Simulation summary

Compound	Method	Result
P21/m V2O5(001) on P42/nmc ZrO2(101)	r2SCAN+rVV10	work of interfacial separation 0.526 J m⁻²; minimum interfacial distance 2.30 Å; dipole potential step across the interface 0.0956 eV
film of L12 HfIr3 (110) on perovskite GdScO3 (100)	r2SCAN+rVV10	minimum interfacial distance 2.02 Å; dipole potential step across the interface 0.611 eV